Calculated properties

When monoclinic Cd4SSeTe2 in C2/m, #12 is calculated with PBE, the average volume per atom is 26 Å³ per atom.